Simulation summary

According to ωB97M-V/C-PCM//B3LYP-D4, aqueous-phase scission of the gallium–oxygen bond in Ga(OH)F(H$_2$O)-OGa(OH)$_2$(H$_2$O) (a molecular model for Ga$_2$O$_3$) by the F⁻ ion (3 further explicit waters, etchant at 1 mol/L, a path on which the metal first binds the new group) (remark: this method missed its lab check; includes the metal's uptake of water; the metal may hold too few waters; forms with a further bridge, which can be much lower, were left out) has a ΔG(separated reactants → reactant complex) at 25 °C of -17.0 kJ mol⁻¹, a Gibbs free energy difference ΔG at 25 °C of transition state 1 (Ga-F formation accompanied by H transfer) with respect to the sum of the isolated reactants of -16.3 kJ mol⁻¹, a G$_{rel}$ of the intermediate after coordination of a new non-water ligand to the metal and before bond cleavage (25 °C, reference: separated reactants) of -43.1 kJ mol⁻¹, a ΔG of TS2 vs. separated reactants (Ga–O cleavage, 25 °C) of -23.9 kJ mol⁻¹ and a ΔG of the product complex vs. separated reactants (25 °C) of -29.5 kJ mol⁻¹.
According to PBE0-D3(BJ)/SMD//B3LYP-D4, the aqueous oxidation of the Si-Si bond of SiH3-SiH3 (a cluster model of silicon) by HO2⁻ (3 further explicit waters, etchant at 1 mol/L, multistep oxidation) (remark: this method missed its lab check) has a ΔG(separated reactants → reactant complex) at 25 °C of 29.4 kJ mol⁻¹, a G(TS1) − G(separated reactants) for Si–O formation at 25 °C of 34.4 kJ mol⁻¹, a Gibbs free energy of the intermediate (bond intact) relative to the separated reactants at 25 °C of 23.4 kJ mol⁻¹, a G$_{rel}$ of TS2 (Si–O formation, Si–Si and O–O scission, 25 °C, zero at isolated reactants) of 45.0 kJ mol⁻¹ and a ΔG of the product complex vs. separated reactants (25 °C) of -484.5 kJ mol⁻¹.
At the ωB97M-V/SMD//B3LYP-D4 level, aqueous-phase scission of the germanium–oxygen bond in GeH$_2$(SiH$_3$)-OH (a molecular model for SiGe) by the F⁻ ion (3 further explicit waters, etchant at 1 mol/L, associative path) (remark: this method missed its lab check) shows a ΔG(separated reactants → reactant complex) at 25 °C of 28.2 kJ mol⁻¹, a ΔG of the first intermediate (adduct) vs. separated reactants at 25 °C of 43.6 kJ mol⁻¹, a TS2 free energy referenced to the free reactants (H-transfer step, T = 25 °C) of 69.5 kJ mol⁻¹, a second-intermediate free energy referenced to the free reactants (adduct, 25 °C) of 68.8 kJ mol⁻¹ and a ΔG of the product complex vs. separated reactants (25 °C) of 44.1 kJ mol⁻¹.
At the ωB97M-V/C-PCM//B3LYP-D4 level, the cleavage of the Si–O bond by HCl in water for the Si(OH)$_3$-OSi(OH)$_3$ cluster model of SiO$_2$ (3 further explicit waters, etchant at 1 mol/L, its parts already together, associative path) (remark: this method missed its lab check) shows a ΔG(separated reactants → reactant complex) at 25 °C of -0.8 kJ mol⁻¹, a free energy of activation from the separated reactants to the first transition state at 25 °C (Si–Cl bond formation with 2 hydrogen transfers) of 59.9 kJ mol⁻¹, a ΔG(INT) vs. separated reactants (adduct, 25 °C) of 59.0 kJ mol⁻¹, a ΔG of TS2 vs. separated reactants (Si–O cleavage, 25 °C) of 75.8 kJ mol⁻¹ and a ΔG of the product complex vs. separated reactants (25 °C) of 52.8 kJ mol⁻¹.
According to LC-ωPBE-D3(BJ)/SMD//B3LYP-D4, the aqueous cleavage of the Si-H bond of SiH(SiH3)2-H (a cluster model of silicon) by two HF (3 further explicit waters, etchant at 1 mol/L, its parts already together, associative path) (remark: this method missed its lab check) has a ΔG(separated reactants → reactant complex) at 25 °C of 30.7 kJ mol⁻¹, a free energy of activation from the separated reactants to the first transition state at 25 °C (Si–F bond formation with 4 hydrogen transfers) of 94.6 kJ mol⁻¹, a ΔG(INT) vs. separated reactants (adduct, 25 °C) of 94.7 kJ mol⁻¹ and a ΔG of the product complex vs. separated reactants (25 °C) of -19.0 kJ mol⁻¹.
At the r²SCAN-D4/SMD//B3LYP-D4 level, the aqueous cleavage of the Si-Ge bond of Si(GeH3)(OH)2-GeH3 (a cluster model of SiGe) by acid hydrolysis with H3O⁺ (3 further explicit waters, etchant at 1 mol/L, direct path with no adduct) (remark: this method missed its lab check; probably too high, as the hydronium must stay beside the bond) shows a ΔG(separated reactants → reactant complex) at 25 °C of 25.8 kJ mol⁻¹, a free energy of activation for the first step (Si–O bond formation with Si–Ge bond scission and H transfer) measured from the separated reactants at 25 °C of 117.2 kJ mol⁻¹, a relative free energy of the post-cleavage intermediate carrying a new group on its center (25 °C, sum of isolated reactants set to zero) of 97.2 kJ mol⁻¹ and a ΔG of the product complex vs. separated reactants (25 °C) of -48.4 kJ mol⁻¹.
According to PBE0-D3(BJ)/SMD//B3LYP-D4, the aqueous cleavage of the Si-N bond of Si(OH)2-NH in the ring Si(OH)2NH(SiH2NH)2 (a cluster model of silicon nitride) by HF2⁻ (3 further explicit waters, etchant at 1 mol/L, associative path) (remark: this method missed its lab check) has a ΔG(separated reactants → reactant complex) at 25 °C of 11.8 kJ mol⁻¹, a G(TS1) − G(separated reactants) for Si–F formation at 25 °C of 64.5 kJ mol⁻¹, a ΔG(INT) vs. separated reactants (adduct, 25 °C) of 10.0 kJ mol⁻¹, a ΔG of TS2 vs. separated reactants (Si–N cleavage, 25 °C) of 11.3 kJ mol⁻¹ and a ΔG of the product complex vs. separated reactants (25 °C) of -36.6 kJ mol⁻¹.
According to ωB97M-V/C-PCM//B3LYP-D4, the wet-etch reaction in which aqueous OH⁻ breaks the Ge-Ge bond of germanium modeled as a GeH(GeH$_3$)(OH)-GeH$_3$ cluster (3 further explicit waters, etchant at 1 mol/L, associative path) (remark: this method missed its lab check) has a ΔG(separated reactants → reactant complex) at 25 °C of 12.2 kJ mol⁻¹, a Gibbs free energy difference ΔG at 25 °C of transition state 1 (Ge-O formation accompanied by H transfer) with respect to the sum of the isolated reactants of 32.5 kJ mol⁻¹, a ΔG of the first intermediate (adduct) vs. separated reactants at 25 °C of 21.8 kJ mol⁻¹, a ΔG(separated reactants → TS2) for Ge–Ge bond cleavage at 25 °C of 53.7 kJ mol⁻¹, a relative Gibbs energy ΔG of INT2 (bond cleaved, incoming group bound to the central atom, 25 °C, separated reactants as zero) of 43.3 kJ mol⁻¹ and a relative Gibbs energy of the third transition state (hydrogen transfer, 25 °C, separated reactants = 0) of 70.1 kJ mol⁻¹.
At the PBE0-D3(BJ)/SMD//B3LYP-D4 level, the aqueous cleavage of the Si-O bond of Si(C3H7)(OH)2-OSiH3 (a cluster model of a low-k film or a silane's monolayer) by water (helped by H3PO4) (3 further explicit waters, etchant at 1 mol/L, associative path) (remark: this method missed its lab check) shows a ΔG(separated reactants → reactant complex) at 25 °C of 24.5 kJ mol⁻¹, a G(TS1) − G(separated reactants) for Si–O formation at 25 °C of 87.7 kJ mol⁻¹, a ΔG(INT) vs. separated reactants (adduct, 25 °C) of 75.4 kJ mol⁻¹, a free energy of the second transition state (Si–O bond breaking and 2 hydrogen transfers) with respect to the isolated reactants at 25 °C of 91.4 kJ mol⁻¹ and a ΔG of the product complex vs. separated reactants (25 °C) of 35.7 kJ mol⁻¹.
At the ωB97M-V/C-PCM//B3LYP-D4 level, the aqueous cleavage of the Si-O bond of Si(OH)3-OPO(OH)2 (a cluster model of phosphosilicate glass) by water (helped by H3PO4) (3 further explicit waters, etchant at 1 mol/L, associative path) (remark: this method missed its lab check) shows a ΔG(separated reactants → reactant complex) at 25 °C of -4.2 kJ mol⁻¹, a G(TS1) − G(separated reactants) for Si–O formation at 25 °C of 24.7 kJ mol⁻¹, a ΔG of the first intermediate (adduct) vs. separated reactants at 25 °C of 18.2 kJ mol⁻¹, a second-intermediate free energy referenced to the free reactants (adduct, 25 °C) of 33.9 kJ mol⁻¹, a Gibbs free energy of TS3 (Si-O bond cleavage) relative to the separated reactants at 25 °C of 39.1 kJ mol⁻¹ and a ΔG of the product complex vs. separated reactants (25 °C) of 16.2 kJ mol⁻¹.
At the ωB97M-V/SMD//B3LYP-D4 level, the aqueous cleavage of the B-O bond of B(OH)2-OSi(OH)3 (a cluster model of borosilicate glass) by acid hydrolysis with H3O⁺ (1 further explicit water, etchant at 1 mol/L, associative path) (remark: this method missed its lab check; with so few waters the separated reactants lie too high, so the etchant seems too reactive) shows a ΔG(separated reactants → reactant complex) at 25 °C of 20.1 kJ mol⁻¹, a G(TS1) − G(separated reactants) for B–O formation at 25 °C of 56.2 kJ mol⁻¹, a ΔG of the first intermediate (adduct) vs. separated reactants at 25 °C of 49.0 kJ mol⁻¹, a second-intermediate free energy referenced to the free reactants (adduct, 25 °C) of 71.6 kJ mol⁻¹, a relative Gibbs energy of TS3 (B-O scission and H transfer, 25 °C, separated reactants = 0) of 73.6 kJ mol⁻¹ and a ΔG of the product complex vs. separated reactants (25 °C) of 32.6 kJ mol⁻¹.
At the PBE0-D3(BJ)/SMD//B3LYP-D4 level, the Si–N bond-breaking reaction between H$_3$PO$_4$ and Si(OH)$_2$-NH in the Si3N4 model ring Si(OH)$_2$NH(SiH$_2$NH)$_3$ under aqueous conditions (3 further explicit waters, etchant at 1 mol/L, associative path) (remark: this method missed its lab check) shows a ΔG(separated reactants → reactant complex) at 25 °C of 9.5 kJ mol⁻¹, a G(TS1) − G(separated reactants) for Si–O formation at 25 °C of 38.0 kJ mol⁻¹, a ΔG(INT) vs. separated reactants (adduct, 25 °C) of 8.5 kJ mol⁻¹, a ΔG of TS2 vs. separated reactants (Si–N cleavage, 25 °C) of 25.2 kJ mol⁻¹ and a ΔG of the product complex vs. separated reactants (25 °C) of -47.5 kJ mol⁻¹.
According to PBE0-D3(BJ)/SMD//B3LYP-D4, the acid hydrolysis of the Si–Cl bond in SiH(SiH$_3$)$_2$–Cl (a cluster model of halogen-etched silicon) by H$_3$O⁺ in aqueous solution (3 further explicit waters, etchant at 1 mol/L, direct path with no adduct) (remark: this method missed its lab check; probably too high, as the hydronium must stay beside the bond) has a ΔG(separated reactants → reactant complex) at 25 °C of 35.0 kJ mol⁻¹, a ΔG$_{TS}$ vs. isolated reactants (Si–O formation + Si–Cl scission, T = 25 °C) of 107.9 kJ mol⁻¹ and a ΔG of the product complex vs. separated reactants (25 °C) of 55.5 kJ mol⁻¹.
According to ωB97M-V/SMD//B3LYP-D4, the hydrolysis of the Si–F bond of Si(OH)$_2$F-F in water (3 further explicit waters, in pure water, associative path) (remark: this method missed its lab check) has a ΔG(separated reactants → reactant complex) at 25 °C of 6.4 kJ mol⁻¹, a G(TS1) − G(separated reactants) for Si–O formation at 25 °C of 23.5 kJ mol⁻¹, a ΔG of the first intermediate (adduct) vs. separated reactants at 25 °C of 15.0 kJ mol⁻¹, a TS2 free energy referenced to the free reactants (H-transfer step, T = 25 °C) of 26.9 kJ mol⁻¹, a second-intermediate free energy referenced to the free reactants (adduct, 25 °C) of 26.4 kJ mol⁻¹ and a ΔG(separated reactants → TS3, 25 °C) for Si–F cleavage coupled with 2 H transfers of 46.8 kJ mol⁻¹.
At the ωB97M-V/C-PCM//B3LYP-D4 level, the aqueous-phase peracetic acid oxidation of the Si-Sn bond in a Si(OH)$_3$-SnH$_3$ cluster representing SiGeSn (3 further explicit waters, etchant at 1 mol/L, multistep oxidation) (remark: this method missed its lab check) shows a ΔG(separated reactants → reactant complex) at 25 °C of 22.8 kJ mol⁻¹, a G(TS1) − G(separated reactants) for Si–O formation at 25 °C of 73.0 kJ mol⁻¹, a ΔG of the first intermediate (adduct) vs. separated reactants at 25 °C of 58.7 kJ mol⁻¹, a free-energy change from the separated reactants to the second transition state (Si–Sn bond scission accompanied by hydrogen transfer) at 25 °C of 58.8 kJ mol⁻¹, a relative Gibbs energy ΔG of INT2 (bond cleaved, incoming group bound to the central atom, 25 °C, separated reactants as zero) of 42.3 kJ mol⁻¹ and a Gibbs energy of the third transition state relative to the separated reactants (Sn-O forms and O-O breaks, 25 °C) of 62.7 kJ/mol.
At the r²SCAN-D4/SMD//B3LYP-D4 level, the aqueous oxidation of the Si-Ge bond of SiH(GeH3)(SiH3)-GeH3 (a cluster model of SiGe) by HO2⁻ (3 further explicit waters, etchant at 1 mol/L, multistep oxidation) (remark: this method missed its lab check) shows a ΔG(separated reactants → reactant complex) at 25 °C of 18.6 kJ mol⁻¹, a G(TS1) − G(separated reactants) for Si–O formation at 25 °C of 36.6 kJ mol⁻¹, a ΔG(INT) vs. separated reactants (adduct, 25 °C) of 15.9 kJ mol⁻¹, a G(TS2) − G(separated reactants) at 25 °C (TS2: Ge–O formation, Si–Ge and O–O cleavage) of 24.8 kJ mol⁻¹ and a ΔG of the product complex vs. separated reactants (25 °C) of -399.1 kJ mol⁻¹.
According to r²SCAN-D4/SMD//B3LYP-D4, the aqueous cleavage of the B-O bond of B(OH)2-OSi(OH)3 (a cluster model of borosilicate glass) by water (helped by HF) (3 further explicit waters, etchant at 1 mol/L, associative path) (remark: this method missed its lab check) has a ΔG(separated reactants → reactant complex) at 25 °C of 10.4 kJ mol⁻¹, a G(TS1) − G(separated reactants) for B–O formation at 25 °C of 43.6 kJ mol⁻¹, a ΔG(INT) vs. separated reactants (adduct, 25 °C) of 32.4 kJ mol⁻¹, a free energy of the second transition state (B–O bond breaking and 3 hydrogen transfers) with respect to the isolated reactants at 25 °C of 43.6 kJ mol⁻¹ and a ΔG of the product complex vs. separated reactants (25 °C) of 13.5 kJ mol⁻¹.
According to LC-ωPBE-D3(BJ)/SMD//B3LYP-D4, the Si–H bond-breaking reaction of silicon with HCl in aqueous media (cluster model: Si(SiH$_3$)$_3$–H) (3 further explicit waters, etchant at 1 mol/L, its parts already together, direct path with no adduct) (remark: this method missed its lab check) has a ΔG(separated reactants → reactant complex) at 25 °C of 28.4 kJ mol⁻¹, a free energy barrier measured from the isolated reactants at 25 °C for forming Si–Cl and breaking Si–H with H transfer of 101.8 kJ mol⁻¹ and a ΔG of the product complex vs. separated reactants (25 °C) of -7.6 kJ mol⁻¹.
According to r²SCAN-D4/SMD//B3LYP-D4, aqueous-phase H$_3$PO$_4$ attack cleaving the Zr–N linkage of the Zr(OH)$_3$-NH$_2$ cluster representing an oxidized zirconium nitride surface (3 further explicit waters, etchant at 1 mol/L, a path on which the metal first binds the new group) (remark: this method missed its lab check; includes the metal's uptake of water; the metal may hold too few waters) has a ΔG(separated reactants → reactant complex) at 25 °C of -118.7 kJ mol⁻¹, a G(TS1) − G(separated reactants) for Zr–O formation at 25 °C of -86.9 kJ mol⁻¹, a G$_{rel}$ of the 1st intermediate (intact bond, new metal-bound group other than H2O, T = 25 °C, referenced to separated reactants) of -155.1 kJ mol⁻¹, a ΔG of TS2 vs. separated reactants (Zr–O formation, 25 °C) of -115.4 kJ mol⁻¹, a second-intermediate free energy referenced to the free reactants (bond not yet broken, entering group other than water bonded to the metal, 25 °C) of -156.9 kJ mol⁻¹ and a relative Gibbs energy of TS3 (Zr-N scission and H transfer, 25 °C, separated reactants = 0) of -113.5 kJ mol⁻¹.
At the ωB97M-V/SMD//B3LYP-D4 level, the aqueous oxidation of the Si-Si bond of Si(SiH3)(CH3)(OH)-SiH3 (a cluster model of silicon with carbon) by HO2⁻ (3 further explicit waters, etchant at 1 mol/L, multistep oxidation) (remark: this method missed its lab check) shows a ΔG(separated reactants → reactant complex) at 25 °C of -8.9 kJ mol⁻¹, a G(TS1) − G(separated reactants) for Si–O formation at 25 °C of 26.8 kJ mol⁻¹, a ΔG(INT) vs. separated reactants (adduct, 25 °C) of 16.7 kJ mol⁻¹, a ΔG(TS2) vs. separated reactants (Si–O formation, Si–Si and O–O scission, H transfer, 25 °C) of 24.4 kJ mol⁻¹ and a ΔG of the product complex vs. separated reactants (25 °C) of -542.5 kJ mol⁻¹.
According to LC-ωPBE-D3(BJ)/SMD//B3LYP-D4, the aqueous oxidation of the Si-C bond of Si(OH)3-CH3 (a cluster model of a low-k organosilicate) by H2O2 with F⁻ (3 further explicit waters, etchant at 1 mol/L, its parts already together, multistep oxidation) (remark: this method missed its lab check) has a ΔG(separated reactants → reactant complex) at 25 °C of 9.6 kJ mol⁻¹, a Gibbs free energy difference ΔG at 25 °C of transition state 1 (Si-O formation accompanied by H transfer) with respect to the sum of the isolated reactants of 76.7 kJ mol⁻¹, a ΔG(INT) vs. separated reactants (adduct, 25 °C) of 66.1 kJ mol⁻¹, a Gibbs energy of the second transition state relative to the separated reactants (C-O forms, Si-C breaks, O-O breaks and H transfer, 25 °C) of 192.0 kJ/mol and a ΔG of the product complex vs. separated reactants (25 °C) of -321.7 kJ mol⁻¹.
At the PBE0-D3(BJ)/SMD//B3LYP-D4 level, the aqueous cleavage of the Si-N bond of Si(NH2)2-NH in the ring Si(NH2)2NH(SiH2NH) (a cluster model of silicon nitride) by HF (3 further explicit waters, etchant at 1 mol/L, associative path) (remark: this method missed its lab check) shows a ΔG(separated reactants → reactant complex) at 25 °C of 1.9 kJ mol⁻¹, a G(TS1) − G(separated reactants) for Si–F formation at 25 °C of 12.4 kJ mol⁻¹, a ΔG of the first intermediate (adduct) vs. separated reactants at 25 °C of -46.4 kJ mol⁻¹, a TS2 free energy referenced to the free reactants (H-transfer step, T = 25 °C) of -31.0 kJ mol⁻¹, a second-intermediate free energy referenced to the free reactants (adduct, 25 °C) of -38.1 kJ mol⁻¹ and a relative Gibbs energy of TS3 (Si-N scission and H transfer, 25 °C, separated reactants = 0) of -37.6 kJ mol⁻¹.
At the PBE0-D3(BJ)/SMD//B3LYP-D4 level, the reaction in water in which HF, acting with acetic acid, cleaves the Si–O bond of a Si(OSiH$_3$)$_2$F-OSiH$_3$ cluster used to model SiO$_2$ (3 further explicit waters, etchant at 1 mol/L, its parts already together, associative path) (remark: this method missed its lab check) shows a ΔG(separated reactants → reactant complex) at 25 °C of 36.0 kJ mol⁻¹, a G(TS1) − G(separated reactants) for Si–F formation at 25 °C of 52.3 kJ mol⁻¹, a ΔG of the first intermediate (adduct) vs. separated reactants at 25 °C of 35.6 kJ mol⁻¹, a second-intermediate free energy referenced to the free reactants (adduct, 25 °C) of 47.6 kJ mol⁻¹ and a ΔG of the product complex vs. separated reactants (25 °C) of 37.5 kJ mol⁻¹.
At the DLPNO-CCSD(T)/CBS//B3LYP-D4 plus ωB97M-V/SMD solvation level, the reaction in which ClO⁻ in water oxidizes the silicon–silicon bond of the Si model cluster Si(OH)$_3$-SiH$_3$ (3 further explicit waters, etchant at 1 mol/L, one-step oxidation) (remark: this method missed its lab check) shows a ΔG(separated reactants → reactant complex) at 25 °C of 13.8 kJ mol⁻¹, a Gibbs energy of the transition state relative to the separated reactants (2 Si-O bonds form, Si-Si breaks and O-Cl breaks, 25 °C) of 40.0 kJ/mol and a ΔG of the product complex vs. separated reactants (25 °C) of -523.3 kJ mol⁻¹.